tetragonal Hf3Si2 in P4/mbm, No. 127 | r2SCAN meta-GGA | bulk modulus 150 GPa
cubic SnAuLi2 in F-43m, No. 216 | r2SCAN meta-GGA | bulk modulus 65 GPa